Computed values

Sc on Hf's site near the interface of monoclinic HfO2(001) on amorphous SiO2, 1.1 Å into the monoclinic HfO2 from interface 2, at a site bonded to 7 O
functional: HSE06
remark: one site in one model; a metastable level; this method missed its lab check
transition level above valence band of monoclinic HfO2 (0/-1): 1.28 eV
transition level below conduction band of monoclinic HfO2 (0/-1): 4.41 eV
transition level above valence band of amorphous SiO2 (0/-1): 1.88 eV
transition level below conduction band of amorphous SiO2 (0/-1): 5.59 eV